clean Rh(111) surface, C atom (bonded to 3 H and Al, and to Rh of the surface) of intact adsorbed AlMeCl2, coverage 1.01 × 10¹⁴ cm⁻² by RPBE ΔSCF on r²SCAN+rVV10 geometries (remark: not checked against measurements) => core-level C 1s binding-energy shift (relative to C bonded to 3 H and Al in gaseous AlMeCl2, after adding the adsorbate-free surface's work function) -1.77 eV
(101)-oriented α-cristobalite SiO₂ with 4.9 single surface silanol groups per square nanometer, etch step (*O)2SiF2 + COF2(g) → (*O)SiF3 + *OCOF (COF2 breaking the Si-O back bond; once the site has reacted with 1 HF), lateral cell size: 1.63 nm² by transition-state theory on rev-vdW-DF2//r²SCAN+rVV10 (remark: r2SCAN+rVV10 missed its lab check on barriers) => common logarithm of the rate in s⁻¹ per empty site for crossing the barrier from the gas at 1 Torr and 25 °C -25.3, common logarithm of the rate in s⁻¹ per empty site for crossing the barrier from the gas at 1 Torr and 250 °C -14.3, common logarithm of the rate in s⁻¹ per empty site for crossing the barrier from the gas at 1 Torr and 600 °C -8.3, decadic logarithm of the barrier-crossing rate constant in s⁻¹ from the adsorbed state at 25 °C -19.4, decadic logarithm of the barrier-crossing rate constant in s⁻¹ from the adsorbed state at 250 °C -6.3, decadic logarithm of the barrier-crossing rate constant in s⁻¹ from the adsorbed state at 600 °C 0.8
hydroxylated α-Al2O3(0001), with 15.3 bridging OH per nm², band of the bend of OH bonded to two Al (mixed with the Al-O stretch of OH bonded to two Al; the 5th highest in wavenumber of 5 such; 2 modes per cell) at the reacting site after the step O-H* + MoCl5 → O-MoCl4* + HCl, 1.4 nm² cell by r²SCAN+rVV10 (remark: the product may have lower forms; less sure, as it couples to atoms that were held) => band composition (share of the assigned motion) 50 %
one In atom on suspended single-layer 1H-TaS₂ containing one Ta vacancy by rev-vdW-DF2 (remark: not checked against measurements; the highest hop lies on one face, not in the crossing) => barrier to cross the sheet from its most stable binding site 1.74 eV
H/Si(110) surface, H-covered everywhere but the reaction site, reaction Br* + H* → HBr(g) (recombinative desorption) at two bonded surface atoms (Si-Br and Si-H), 1.25 nm² simulation cell by rev-vdW-DF2//r²SCAN+rVV10 (remark: r2SCAN+rVV10 missed its lab check on barriers; the saddle may be that of another motion) => energy barrier 2.62 eV, reverse activation barrier measured from the adsorbed final state 0.07 eV, overall barrier height, largest energy difference between any state and a later, higher one, counting desorption 2.90 eV
clean Ir(111) surface, C atom (bonded to H, 2 C and Ir; one of 6 alike) of intact adsorbed (1,3-cyclohexadiene)(methylcyclopentadienyl)iridium, coverage 0.98 × 10¹⁴ cm⁻² by PBEsol ΔSCF on r²SCAN+rVV10 geometries (remark: not checked against measurements; partly dissociated, with a bond stretched by over 18%) => core-level C 1s binding-energy shift (relative to C bonded to H, 2 C and Ir in gaseous Ir(MeCp)(chd), 1.44, 1.52 and 2.13 Å from its heavy neighbours, after adding the adsorbate-free surface's work function) 0.61 eV
a-InGaZnO₄ (cooling rate 270 K/ps), Zn atom (bonded to 4 O at 1.91 to 2.13 Å), quenched, defect-free, sample ID 8 by r2SCAN (remark: such values missed their lab check; a learned potential made the glass; the sign means little, as η is near 1) => ⁶⁷Zn C_Q 25.5 MHz, ηQ 0.94
interstitial hydrogen close to the interface of SiO₂ with the (11̄00) face of 4H-SiC, 1.8 Å from interface 1 in a-SiO₂, bonded to 1 O for q = +1 and to 1 O for q = -1 by HSE06 (remark: one site in one model) => net spin magnetic moment in charge state +1 0.00 μ_B, shortest bond distance from the H atom, to a neighbouring O, charge state +1 0.999 angstrom, IAO charge of the H atom, charge state +1 0.40 e